* ordered AlSb$_{0.5}$As$_{0.5}$ in No. 115: LAK highest zone-centre vibration of the computed cell 377.5 cm⁻¹, energy of mixing from AlAs and AlSb in the F-43m structure 45.30 meV/atom